Computed values

TiO<sub>2</sub>:Zr (rutile, 2 Zr_Ti in 8 f.u.), stress-free P1 structure, one SQS configuration by r²SCAN+rVV10 (remark: not checked against measurements) => calculated bandgap 2.5 eV
tetragonal (P42/nmc) HfO2 with Y on 12.5% of the cation sites and F on 6.25% of the anion sites, stress-free, one quasi-random Hf28Y4O60F4 cell by DFT-LDA (remark: not checked against measurements; the tetragonal cell is distorted, and is tetragonal only on average) => calculated bandgap (counting any defect levels) 4.4 eV
wurtzite ZnO doped with 33.3% Ca on the cation sites, 0 GPa, Zn<sub>32</sub>Ca<sub>16</sub>O<sub>48</sub> quasirandom supercell, single configuration by DFT-LDA (remark: the same calculation in HSE06 missed its lab check) => calculated bandgap (counting any defect levels) 1.7 eV
wurtzite AlN with B on 16.7% of the cation sites, with the dopants filling whole columns along c, stress-free, Al40B8N48 cell, lowest unconstrained path found for polarization reversal in 48 formula units by HSE06 on r²SCAN+rVV10 geometries => calculated bandgap (at the transition state) 5.4 eV
P42/nmc tetragonal Hf<sub>0.5</sub>Zr<sub>0.5</sub>O<sub>2</sub> containing 6.25% titanium on the metal sites, film constrained in plane to the (001) net of the polar phase, biaxially strained by -1%, own lowest-energy orientation, alloy modeled by one Hf<sub>15</sub>Zr<sub>15</sub>Ti<sub>2</sub>O<sub>64</sub> SQS by DFT-LDA (remark: not checked against measurements) => calculated bandgap (counting any defect levels) 3.4 eV
monoclinic (P21/c) Hf0.5Zr0.5O2 with La on 6.25% of the cation sites, compensating vacancies on 1.56% of the O sites and uncompensated vacancies on 1.56% of the O sites, stress-free, one quasi-random Hf15Zr15La2O62 cell by DFT-LDA (remark: not checked against measurements) => calculated bandgap (counting any defect levels) 0.2 eV
wurtzite AlN doped with 41.7% Sc on the cation sites, (0001) film, +2% biaxial strain, one Al<sub>28</sub>Sc<sub>20</sub>N<sub>48</sub> SQS, lowest-barrier unconstrained switching path found, 48 f.u. by HSE06 on r²SCAN+rVV10 geometries => calculated bandgap (at the transition state) 3.1 eV
O-deficient orthorhombic Pca2_1 HfO<sub>2</sub> with uncompensated vacancies on 4.69% of the O sites, relaxed lattice, Hf<sub>32</sub>O<sub>61</sub> simulation cell by HSE06 hybrid DFT (remark: not checked against measurements) => calculated bandgap (counting any defect levels) 1.7 eV
cerium-doped ZrO<sub>2</sub>, monoclinic P21/c polymorph, 6.25% cation-site doping, film constrained in plane to the (111) net of the polar phase, biaxially strained by +2%, own lowest-energy orientation, alloy modeled by one Zr<sub>30</sub>Ce<sub>2</sub>O<sub>64</sub> SQS by HSE06 on r²SCAN+rVV10 geometries (remark: not checked against measurements) => calculated bandgap (counting any defect levels) 4.2 eV
Pca2₁ Hf<sub>0.5</sub>Zr<sub>0.5</sub>O<sub>2</sub> with 6.25% Al on cation sites, compensated by vacancies on 1.56% of O sites, (001) thin film under -3% biaxial strain, one quasirandom Hf<sub>15</sub>Zr<sub>15</sub>Al<sub>2</sub>O<sub>63</sub> supercell by HSE06 on r²SCAN+rVV10 geometries (remark: not checked against measurements) => calculated bandgap (counting any defect levels) 5.3 eV
zinc blende Al0.67Sc0.33N with Ga on 50% of the cation sites, stress-free, one quasi-random Ga24Sc16Al8N48 cell by HSE06 on r²SCAN+rVV10 geometries (remark: this method missed its lab check) => calculated bandgap (counting any defect levels) 4.1 eV
Ge-alloyed polar Pca2₁ ZrO<sub>2</sub> with Ge on 3.12% of cation sites, 0 GPa, Zr<sub>31</sub>GeO<sub>64</sub> quasirandom supercell, single configuration by HSE06 on r²SCAN+rVV10 geometries (remark: not checked against measurements) => calculated bandgap (counting any defect levels) 5.5 eV